DFT results

Fe on Ga's site near the interface of amorphous Al2O3 on amorphous InGa3Zn2O8, 0.4 Å into the amorphous InGa3Zn2O8 from interface 1, at a site bonded to 4 O by HISS (remark: one site in one model; includes a wider rearrangement of the stack; not converged with the cell's size; an unsure charge correction) → (+2/+1) charge transition level above the VBM of amorphous InGa3Zn2O8 1.26 eV, (+1/0) charge transition level above the VBM of amorphous InGa3Zn2O8 2.31 eV
C on O's site near the interface of amorphous HfO2 on amorphous InGa3Zn2O8, 6.8 Å into the amorphous InGa3Zn2O8 from interface 2 by HSE06 (remark: one site in one model; one charge is only metastable; the glass itself may hold the carrier; the defect moves or rebonds away from this site; includes a wider rearrangement of the stack; an unsure charge correction; this method missed its lab check) → (+6/-2) charge transition level above the VBM of amorphous InGa3Zn2O8 2.99 eV